Calculated properties

LAK on r²SCAN geometries predicts that the nearest metal to an H on metal at an O vacancy holding two H (charge +2) in a-InGaZnO4 (low density, 5.53 g/cc) (remark: such values missed their lab check; a learned potential made the glass; some sites include a lasting rearrangement of the glass) has a magnitude of the ⁷¹Ga quadrupole coupling constant C_Q, averaged over 4 sites where the metal is Ga of 12.3 MHz, a smallest magnitude of the ⁷¹Ga quadrupole coupling constant C_Q over 4 sites where the metal is Ga of 7.5 MHz, an absolute ⁷¹Ga C_Q (highest of 4 sites where that metal is Ga) of 15.5 MHz and a std. dev. (1σ) of abs(C_Q) for ⁷¹Ga over 4 sites where the atom is Ga of 3.4 MHz.